Simulation summary

Task: estimate the HSE06 (relaxed in HSE06) result for the +2 charge state of a peroxide created by self-trapping of holes in a-In-Zn-O (In-to-Zn ratio of 2 to 1) (remark: a learned potential made the glass; not checked against measurements, and a related check on crystals missed).
Answer: standard deviation over sites at the top of the valence band of the effective correlation energy U 0.27 eV